Simulation summary

compound, symmetry, system, theory, remark, result
amorphous In-Ga-Zn oxide (In:Ga:Zn = 2:3:1), -, "Ga atom (with a share of the trapped electrons; neighbours O at 1.87, 1.87 and 1.88 Å; nearest metal In at 2.66 Å; 1.64 Å from the defect) at an O vacancy (charge 0; the missing O was bonded to 2 In and 2 Ga; nearest metals Ga at 1.6 Å, In at 1.8 Å, In at 2.5 Å, Ga at 2.8 Å and Zn at 2.9 Å)", r²SCAN ΔSCF, not checked against measurements; a learned potential made the glass, core-level Ga 2p binding-energy shift (relative to its element's mean in the defect-free film) -0.22 eV
boron nitride (BN), -, "B primary knock-on atom (PKA), hexagonal BN structure, bonded to 3 N, 192-atom cell at 0 K, at r2SCAN+rVV10's lattice, kicked along [0.82 0.18 -1 0.92], 69° from pointing at a bonded neighbour, on a line that passes 0.7 Å from the B atom 4.3 Å ahead, one trajectory after a recoil of 35.7 eV", r²SCAN molecular dynamics, -, "number of vacant B sites left 1; number of vacant N sites left 0.00; number of atoms left out of place (interstitial, shifted or on another element's site) 2; number of atoms that took a like atom's site 0.00; final distance of the struck atom from its site 5.5 Å"
the reaction HCOOH* → CHOH* + O* on Rh(111) precovered with 1.3 (Cp) per nm², -, 1.57 nm² cell, harmonic transition-state theory on rev-vdW-DF2, this method missed its lab check on clean surfaces' barriers; any barrier to entering the layer is left out, "log10 of the reaction probability per collision from the gas (300 °C, if the layer doesn't block it) -6.6"
Sn impurity at the (112̄4) symmetric tilt boundary with [11̄00] tilt axis in hexagonal close-packed Ru, -, one solute atom per 0.65 nm², r2SCAN meta-GGA, this method missed its lab check, segregation energy from a substitutional site in bulk Ru (negative if bound) (most stable site) -1.13 eV
wurtzite zinc(II) oxide, -, "P(O) defect, net spin 0 μB at charge +1 and 1 μB at charge 0", HSE06 hybrid DFT, one charge is never the lowest (negative U); a lower electronic state was found; from an extrapolated curve; such values missed their lab check, "relaxation energy (charge 0, from the geometry of charge +1) 2.79 eV"
amorphous In-Ga-O with In:Ga = 3:1, -, "O atom (neighbours In at 2.03 Å (which has 4 O), In at 2.11 Å (5 O), In at 2.13 Å (6 O); 3.08 Å from the defect) at an O vacancy (charge +2; the missing O was bonded to 2 In and 1 Ga; nearest metals Ga at 2.0 Å, In at 2.5 Å, In at 3.0 Å, In at 3.2 Å and Ga at 3.4 Å)", HSE06 ΔSCF on r²SCAN geometries, "not checked against measurements; a learned potential made the glass; includes a lasting rearrangement of the glass; without the cell's charged background, about 0.2 eV higher per unit of positive charge", core-level O 1s binding-energy shift (relative to its element's mean in the defect-free film) -0.35 eV
ordered Hf₀.₅Zr₀.₅O₂, "Pc, No. 7", "W(Hf)–Hᵢ center, polar orthorhombic phase, Hf and Zr in alternate (001) planes, charge +1, spin 1, about C1 symmetry, nucleus: O with 1 W at 2.07 Å, 2 Zr at 2.15 to 2.28 Å and 1 Hf at 2.23 Å, 2.07 Å from the atom with the most spin", r²SCAN on HSE06 geometries, in a test radical the isotropic part was over 25% off the all-electron value, isotropic ¹⁷O hyperfine coupling a -2.75 MHz; axial ¹⁷O hyperfine coupling b (A∥ = a + 2b) 2.01 MHz
polar o-ZrO₂ co-doped with cation-site Y (6.25%) and anion-site H (3.12%), -, "stress-free, one quasi-random Zr30Y2O62H2 cell", DFT-LDA, -, mean static permittivity (at fixed strain) 24.3; static permittivity along the long axis a (at fixed strain) 20.7; static permittivity along b (at fixed strain) 25.8; static permittivity along the polar axis c (at fixed strain) 26.3
RuO2, P42/mnm, "F migration by the interstitial mechanism, in the slowest direction, within the (001) plane", r²SCAN+rVV10 + harmonic transition-state theory on rescaled r²SCAN geometries and vibrations, "not checked against measurements; run without spin, though r2SCAN would give the crystal moments; one saddle of the network is mostly a move of host atoms, with an assumed prefactor; an unconverged hop may be higher; a lower path may have been missed; most of the impurity would be trapped at vacancies, so a measured diffusivity would be lower", log10 of the diffusivity in m²/s (100 °C) -19.2; log10 of the diffusivity in m²/s (400 °C) -14.1; log10 of the diffusivity in m²/s (800 °C) -11.9; activation energy of diffusion (Arrhenius slope at 400 °C) 0.82 eV; log10 of the diffusion prefactor D0 in m²/s (400 °C) -8.0
"Al₂O₃(0001) (α phase, hydroxylated, terminal OH: 5.1 nm⁻², bridging OH: 5.1 nm⁻²)", -, "Zr atom (in C9H17N2Zr; bonded to 2 N and 5 C, and to O of the surface) of the adsorbed product of the step O-H* + ZrCp(NMe2)3 → O-Zr(C5H5)(NMe2)2* + HNMe2, coverage 0.73 per nm²", HSE06 ΔSCF on r²SCAN+rVV10 geometries, not checked against measurements; the product may have lower forms; less sure for a transition metal in a compound, core-level Zr 3d5/2 binding-energy shift (relative to Zr bonded to 3 N and 5 C in gaseous ZrCp(NMe2)3) 1.45 eV
gaseous SnMe3(tBu), -, name: (tert-butyl)trimethyltin, binary-encounter-Bethe (BEB) theory on G0W0 levels//ωB97X-D3(BJ), this method missed its lab check, peak total electron-impact ionization cross section 26.3 Å²
β-Si3N4(0001) with 6.0 NH2 and 6.0 NH per nm², -, "etch step (*N)2(*NH)Si(OH) + H2O(g) + H2O(g) → (*N)(*NH)Si(OH)2 + *NH + H2O(g) (H2O breaking the Si-N back bond (to *N), with a second H2O as the proton's relay), 1.50 nm² cell", HSE06-D3(BJ)//r²SCAN+rVV10, r2SCAN+rVV10 missed its lab check on barriers; a lower path may exist, "activation barrier (from the adsorbed state) 2.18 eV; transition-state energy (relative to the separated reactants) 1.16 eV; reverse barrier (from the adsorbed products) 0.47 eV; overall barrier (largest rise from any state to a later one, desorption included) 2.18 eV"
O-site N in amorphous In-Ga mixed oxide ([In]:[Ga] = 1:5), -, -, HISS, "a learned potential made the glass; not checked against measurements, and a related check on crystals missed; a single hole may be bound too weakly", standard deviation over sites of the effective correlation energy U 0.68 eV
(101̄4) facet of MnCl₂, -, "reaction Mn* + 2 Cl* + 2 CH3CN(g) → Mn vacancy + MnCl2(CH3CN)2(g) at a top Mn atom (originally bonded to 5 Cl), 1.58 nm² cell", HSE06-D3(BJ)//r²SCAN+rVV10, not checked against measurements, overall reaction energy per atom removed 1.50 eV
amorphous SiO2 with 4.1 OH per nm², -, "band of the Si-O stretch of OH bonded to Si (the lower in wavenumber of 2 such; one mode per cell) at the reacting site after the step O-H* + Hf(NEtMe)4 → O-Hf(NEtMe)3* + HNEtMe, 1.5 nm² cell", rev-vdW-DF2, "not checked against measurements; one small patch, and a learned potential made the glass; the product may have lower forms", "infrared intensity (per cell, field normal to the surface) 4.7 km/mol"
gas-phase protolysis Ti(N(CH3)2)3Cp + N2H4 → Ti(N(CH3)2)3(NH2NH) + CpH, -, -, ωB97X-D3(BJ), -, "activation entropy at 298 K and 1 bar (from separated reactants, singlet path) -165.2 J/(mol K); zero-point contribution to the activation enthalpy (from separated reactants, singlet path) -14.1 kJ/mol"
zirconium orthosilicate (ZrSiO₄), "I4₁/amd, No. 141", "La(Zr)–V(O) center, charge 0, spin 1/2, about Cs symmetry, nucleus: O with 1 Si at 1.63 Å and 2 Zr at 2.13 to 2.34 Å, 3.3 Å from the atom with the most spin, mean of 2 alike", HSE06 hybrid DFT, "this charge is never the stable one; the sign means little, as η is near 1", quadrupole coupling eQVzz/h of ¹⁷O -2.96 MHz; field-gradient asymmetry η 0.91
H-decorated O vacancy near the interface of amorphous Al₂O₃ on amorphous InGaZn₄O₇, -, 0.4 Å into the amorphous Al2O3 from interface 2, r2SCAN meta-GGA, one site in one model; one charge is only metastable; the passivant doesn't stay bonded at the defect; includes a wider rearrangement of the stack; an unsure charge correction; the same calculation in HSE06 missed its lab check, transition level above valence band of amorphous InGaZn4O7 (+3/+1) 2.18 eV
pristine tantalum (110) substrate, -, "adsorbed product of the step AlCl3 → AlCl2* + Cl*, coverage 0.81 per nm²", r²SCAN on r²SCAN+rVV10 geometries, the product may have lower forms, work function with the adsorbate 5.04 eV
gas-phase ion-pair dissociation e⁻ + TaCl₅(OH₂) → TaCl₄(OH₂)⁺ + Cl⁻ + e⁻, -, -, CCSD(T)//ωB97X-D3(BJ), not checked against measurements, thermochemical threshold energy at 0 K 6.95 eV
elementary step CHCHO* + * → HCO* + CH* on Ir(100), -, -, r²SCAN+rVV10//rev-vdW-DF2, not checked against measurements, reaction energy (each species adsorbed separately) -0.67 eV
amorphous In-Ga oxide (In:Ga = 1:2), -, "O atom (bonded to 1 In and 2 Ga at 1.84 to 2.14 Å), defect-free, quenched sample 3", HSE06 on r²SCAN geometries, such values missed their lab check; a learned potential made the glass, quadrupole coupling C_Q of ¹⁷O 5.81 MHz
diamond cubic Si, Fd-3m, "C on Si's site next to interstitial Na, net spin 1 μB at charge 0 and 0 μB at charge -1", r2SCAN meta-GGA, "one charge is never the lowest (negative U); the pair isn't bound at some charges; such barriers missed their lab check, and real ones can be far lower", classical capture barrier from the configuration-coordinate curves (electron capture at charge 0) 0.02 eV; Marcus capture barrier (electron capture at charge 0) 0.01 eV; Marcus capture barrier (hole capture at charge -1) 0.19 eV
"dangling bond on an N atom bonded to three Al, near the Al₂O₃–Al₀.₂₅Ga₀.₇₅N(0001) interface", -, "1.1 Å into the Al0.25Ga0.75N from interface 2, the N face, (000-1), of Al0.25Ga0.75N against Al2O3, total charge 0, reaction: N-H + H′2 → N-H′ + HH′", r2SCAN meta-GGA, one path at one site in one model; not checked against measurements, energy of the initial state relative to the neutral passivated site alone and H2 in the gas 0.96 eV; energy of the transition state relative to the neutral passivated site alone and H2 in the gas 2.94 eV; energy of the final state relative to the neutral passivated site alone and H2 in the gas 0.96 eV
metathesis reaction SiH₂(OCH₃)₂ + BH₃ → SiH₃OCH₃ + BH₂OCH₃ in the gas phase, -, -, PW6B95-D3(BJ)//ωB97X-D3(BJ), not checked against measurements, "activation enthalpy at 298 K (from separated reactants, singlet path) -25.8 kJ/mol"
P-site-doped AlP (F-43m) with 7.6×10²⁰ Te atoms per cm³ (3.12% of that sublattice), -, "periodic array of neutral dopants, at the undoped r2SCAN lattice, no spin-orbit coupling", TASK on r²SCAN geometries, not checked against measurements, calculated band gap of the undoped host 2.491 eV
tungsten disulphide (WS₂), -, "S primary knock-on atom (PKA), 2H polytype, bonded to 3 W, 150-atom cell at 0 K, at r2SCAN+rVV10's lattice, kicked along [0.8 -1 0.2 -0.14], 60° from pointing at a bonded neighbour, on a line that passes 1.4 Å from the S atom 2.8 Å ahead, one trajectory after a recoil of 14.3 eV", r²SCAN molecular dynamics, -, potential energy over the perfect crystal's (at 442.38 fs) 10.24 eV; potential energy over the perfect crystal's (at 664.1 fs) 9.38 eV
wurtzite AlN, P63mc, "Y on Al's site next to a vacancy of N, charge 0, spin 1/2, about Cs symmetry, nucleus: N with 4 Al at 1.92 to 1.93 Å and 1 Y at 2.85 Å, 2.85 Å from the atom with the most spin", DD-PBE0 on HSE06 geometries, -, isotropic ¹⁴N hyperfine coupling a 22.1 MHz; axial ¹⁴N hyperfine coupling b (A∥ = a + 2b) 2.32 MHz; quadrupole coupling eQVzz/h of ¹⁴N 0.34 MHz; net spin on the atom (in its Voronoi cell) 0.054 electrons
melt-quenched amorphous InGaZnO₄ (quench rate 3 K/ps), -, "O atom (bonded to 3 In and 1 Ga; 2.72 Å from the defect) at an O vacancy with one H 3.7 Å away (charge -1; as H on metal; the missing O was bonded to 1 In, 1 Ga and 2 Zn; the metals nearest to the vacant site are Ga at 1.2 Å, Ga at 1.7 Å, Ga at 2.8 Å, Zn at 3.0 Å and In at 3.3 Å)", HSE06 on r²SCAN geometries, "such values missed their lab check; a learned potential made the glass; it may ionize in a larger cell; metals trap two of the electrons, and in HSE06 such forms are almost never as stable as charge +1; the sign means little, as η is near 1", quadrupole coupling C_Q of ¹⁷O 2.02 MHz
N3≡Si• + SH near the polar-face Si₃N₄/GaN interface, -, "5.1 Å into the amorphous Si3N4 from interface 2, the N face, (000-1), of GaN against Si3N4", TASK, one site in one model; a metastable level in HSE06; a lower structure may be missing; the defect moves or rebonds away from this site; the carrier is trapped on other atoms nearby; the same calculation in HSE06 missed its lab check, transition level above valence band of GaN (+1/0) 0.54 eV
V_Si near the interface of SiO₂ on a strain-relaxed Si₀.₅Ge₀.₅(001) substrate, -, "8.9 Å into the Si0.5Ge0.5 from interface 2, at a site bonded to 2 Ge + 2 Si", HSE06 hybrid DFT, one site in one model; shallow levels aren't counted, stable charge with the Fermi level at the VBM of Si0.5Ge0.5 0.00 e; stable charge with the Fermi level at the CBM of Si0.5Ge0.5 -2 e
SiCl₃ adsorbed on Ni-terminated δ-Ni₂Si(100) (axes b < a < c) precovered with 5.7 SiCl per nm², -, 1.05 nm² cell, r²SCAN+rVV10//rev-vdW-DF2, "the same calculation in rev-vdW-DF2 missed its lab check on clean surfaces; the layer rearranges into a higher form than its reference, and a lower one may exist", "formation energy (against HCl(g), SiH4(g) and H2(g)) -2.97 eV; change in adsorption energy from the clean surface (positive if weaker) 1.26 eV"